Pd₂Ni₂Zn₃ (R3̄m, No. 166), (101̄1)-oriented surface, 10.5 Å film by DFT (r2SCAN) → ⟨dNN⟩ 2.429 Å, film thickness measured between the outermost atomic centers 9.872 Å, minimum nearest-neighbour distance 2.314 Å
Cu3Au-type NbIr₃, (311)-oriented surface, 3.5 Å film by DFT (r2SCAN) → ⟨dNN⟩ 2.557 Å, film thickness measured between the outermost atomic centers 2.120 Å, minimum nearest-neighbour distance 2.504 Å
Pt₄Pd₅Zn₄, (110)-cut slab, about 14 Å thick (on the ordered crystal's own axes), with Ni for the outermost Pt by DFT (PBEsol) → ⟨dNN⟩ 2.544 Å, vertical distance between the top and bottom atoms 12.31 Å, distance from a substituted site to the nearest host atom in the film 2.328 Å
orthorhombic CoSe2 (Pnnm), (010) surface, 11.4 Å film by DFT (r2SCAN) → ⟨dNN⟩ 2.319 Å, film thickness measured between the outermost atomic centers 10.40 Å, minimum nearest-neighbour distance 2.236 Å
BaAl2S4, (100) film, about 8 Å thick (on the ordered crystal's own axes), with Te for the outermost S by DFT (PBEsol) → ⟨dNN⟩ 2.491 Å, vertical distance between the top and bottom atoms 7.529 Å, distance from a substituted site to the nearest host atom in the film 2.590 Å
RuCo₄Ni (Amm2, No. 38), (010)-oriented surface, 5.0 Å film by DFT (PBEsol) → ⟨dNN⟩ 2.373 Å, film thickness measured between the outermost atomic centers 3.607 Å, minimum nearest-neighbour distance 2.344 Å
ErFe2B2 (I4/mmm), (100) surface, 7.1 Å film by DFT (PBEsol) → ⟨dNN⟩ 2.061 Å, film thickness measured between the outermost atomic centers 5.159 Å, minimum nearest-neighbour distance 1.760 Å
AuAg₃In (R3m, No. 160), (112̄0)-oriented surface, 10.4 Å film by DFT (r2SCAN) → ⟨dNN⟩ 2.830 Å, film thickness measured between the outermost atomic centers 10.02 Å, minimum nearest-neighbour distance 2.765 Å
ZrIr₄Sn₆ (I4̄2m, No. 121), (001)-oriented surface, 14.4 Å film by DFT (r2SCAN) → ⟨dNN⟩ 2.643 Å, film thickness measured between the outermost atomic centers 14.16 Å, minimum nearest-neighbour distance 2.548 Å
In₂AlPAs₂ (I4̄m2, No. 119), (100)-oriented surface, 8.3 Å film by hybrid DFT (HSE06) → ⟨dNN⟩ 2.491 Å, film thickness measured between the outermost atomic centers 6.753 Å, minimum nearest-neighbour distance 2.426 Å
Ni₂SeTe₂ (P1̄, No. 2), (100)-oriented surface, 10.9 Å film by DFT (r2SCAN) → ⟨dNN⟩ 2.388 Å, film thickness measured between the outermost atomic centers 9.813 Å, minimum nearest-neighbour distance 2.301 Å
Ti4C2SSe (P-6m2), (11-20) surface, 4.8 Å film by DFT (r2SCAN) → ⟨dNN⟩ 2.173 Å, film thickness measured between the outermost atomic centers 4.312 Å, minimum nearest-neighbour distance 2.023 Å
La₂NiTiO₆ (P2₁/c, No. 14), (010)-oriented surface, 11.1 Å film by hybrid DFT (HSE06) → ⟨dNN⟩ 2.018 Å, film thickness measured between the outermost atomic centers 10.30 Å, minimum nearest-neighbour distance 1.813 Å
HfWSi2C4 (P3m1), (11-20) surface, 8.0 Å film by DFT (r2SCAN) → ⟨dNN⟩ 1.907 Å, film thickness measured between the outermost atomic centers 7.105 Å, minimum nearest-neighbour distance 1.772 Å
TiNi5Cu2 (I4/mmm), (100) surface, 9.0 Å film by DFT (r2SCAN) → ⟨dNN⟩ 2.443 Å, film thickness measured between the outermost atomic centers 7.193 Å, minimum nearest-neighbour distance 2.398 Å
BaAg2Al, (11-20) film, about 11 Å thick (on the ordered crystal's own axes), with Au for the outermost Ag by DFT (PBEsol) → ⟨dNN⟩ 2.795 Å, vertical distance between the top and bottom atoms 9.505 Å, distance from a substituted site to the nearest host atom in the film 2.587 Å
HfNb₅C₄ (C2/m, No. 12), (100)-oriented surface, 6.6 Å film by DFT (r2SCAN) → ⟨dNN⟩ 2.150 Å, film thickness measured between the outermost atomic centers 4.719 Å, minimum nearest-neighbour distance 2.111 Å
ZrPt₂Se₄Te₂ (Cm, No. 8), freestanding sheet, 1 layer by r²SCAN+D3(BJ) → ⟨dNN⟩ 2.585 Å, vertical distance between the top and bottom atoms 3.471 Å, cell parameter a 3.800 Å, b lattice parameter 19.02 Å
BaAuNiSn₂ (P4/nmm, No. 129), (100)-oriented surface, 4.7 Å film by DFT (r2SCAN) → ⟨dNN⟩ 2.673 Å, film thickness measured between the outermost atomic centers 3.721 Å, minimum nearest-neighbour distance 2.473 Å
Pd₃Te₂ (Cmcm, No. 63), (110)-oriented surface, 3.7 Å film by DFT (r2SCAN) → ⟨dNN⟩ 2.550 Å, film thickness measured between the outermost atomic centers 2.810 Å, minimum nearest-neighbour distance 2.537 Å
Ta₅Fe (P4/mmm, No. 123), (110)-oriented surface, 4.5 Å film by DFT (PBEsol) → ⟨dNN⟩ 2.525 Å, film thickness measured between the outermost atomic centers 2.127 Å, minimum nearest-neighbour distance 2.364 Å
PtGaAl4 (I41/amd), (110) surface, 6.3 Å film by DFT (r2SCAN) → ⟨dNN⟩ 2.509 Å, film thickness measured between the outermost atomic centers 4.524 Å, minimum nearest-neighbour distance 2.479 Å
RaSnF₆ (R3̄, No. 148), (112̄0)-oriented surface, 7.6 Å film by DFT (PBEsol) → ⟨dNN⟩ 2.075 Å, film thickness measured between the outermost atomic centers 6.577 Å, minimum nearest-neighbour distance 1.957 Å
Cr₄InAlC₂ (P6̄m2, No. 187), (112̄0)-oriented surface, 4.3 Å film by DFT (PBEsol) → ⟨dNN⟩ 2.075 Å, film thickness measured between the outermost atomic centers 3.280 Å, minimum nearest-neighbour distance 1.844 Å
ScSeS (P21), (100) surface, 7.4 Å film by DFT (r2SCAN) → ⟨dNN⟩ 2.427 Å, film thickness measured between the outermost atomic centers 6.300 Å, minimum nearest-neighbour distance 2.368 Å
ThAsS (P4/nmm), (101) surface, 7.2 Å film by DFT (r2SCAN) → ⟨dNN⟩ 2.812 Å, film thickness measured between the outermost atomic centers 6.043 Å, minimum nearest-neighbour distance 2.718 Å
V₃Cr₂Ru (P4/mmm, No. 123), (101)-oriented surface, 8.3 Å film by DFT (r2SCAN) → ⟨dNN⟩ 2.404 Å, film thickness measured between the outermost atomic centers 6.962 Å, minimum nearest-neighbour distance 2.291 Å
AgInSeTe (Cc, No. 9), (010)-oriented surface, 4.4 Å film by hybrid DFT (HSE06) → ⟨dNN⟩ 2.629 Å, film thickness measured between the outermost atomic centers 3.441 Å, minimum nearest-neighbour distance 2.552 Å
KCdAs (P4/nmm, No. 129), (100)-oriented surface, 9.0 Å film by hybrid DFT (HSE06) → ⟨dNN⟩ 2.937 Å, film thickness measured between the outermost atomic centers 7.051 Å, minimum nearest-neighbour distance 2.629 Å
InGaBSb₃ (Imm2, No. 44), (100)-oriented surface, 4.1 Å film by DFT (r2SCAN) → ⟨dNN⟩ 2.454 Å, film thickness measured between the outermost atomic centers 5.276 Å, minimum nearest-neighbour distance 2.198 Å
Gd2S3-type scandia (Pnma, No. 62), (100)-oriented surface, 8.4 Å film by hybrid DFT (HSE06) → ⟨dNN⟩ 2.081 Å, film thickness measured between the outermost atomic centers 7.602 Å, minimum nearest-neighbour distance 2.016 Å
TiNiSi (P6̄2m, No. 189), (101̄0)-oriented surface, 15.7 Å film by DFT (r2SCAN) → ⟨dNN⟩ 2.400 Å, film thickness measured between the outermost atomic centers 14.71 Å, minimum nearest-neighbour distance 2.280 Å